Calculated properties

hydroxylated monoclinic HfO2(-111), with 2.3 terminal OH and 2.3 bridging OH per nm², surface Hf atom (bonded to 6 O, and to O of the adsorbate; 1.5 Å below the adsorbate-free surface's top heavy atom; one of 2 alike) beside intact adsorbed Hf(OiPr)4, coverage 0.57 per nm²; HSE06 ΔSCF on r2SCAN+rVV10 geometries (remark: its lab check passed, but had no case like this; its calibration, in a metal, may not carry over; less sure for a transition metal in a compound); core-level Hf 4f7/2 binding energy (from the vacuum level of the adsorbate-free surface, calibrated to one measured line): 21.35 eV